1. a free-standing (-201) film of 4 cation layers cut from θ (C2/m) Al2O3, indexed on a 11.8 × 2.9 × 5.6 Å cell, bare: r2SCAN+rVV10 (remark: not checked against measurements) energy of the crystal that it was cut from relative to the bulk α (corundum, R-3c) phase 76.9 meV per cation